DFT results

When a surface Al atom (bonded to F and 3 O; 1.6 Å below the adsorbate-free surface's top heavy atom) beside intact adsorbed AlCl3 on amorphous Al2O3 with 7.2 F per nm² (coverage 0.90 per nm²) is calculated with r²SCAN on r²SCAN+rVV10 geometries (remark: one small patch, and a learned potential made the glass; the surface is metastable, as it has a lower form; a bond of the surface opens), the Bader charge on Al in the ground state is 2.49 e and the q_Bader(Al) with the core hole (hole charge included) is 2.96 e.